Computed values

1. SiH2(NHtBu)2 adsorbed on bare Pd(111), coverage 0.61 per nm², reacted: split into SiC8H20N2 (on Pd) and 2 × H (on Pd), 2 Si-H bonds opened: vdW-DF2 d<sub>min</sub>(Si_ads-Pd_surf) 2.35 Å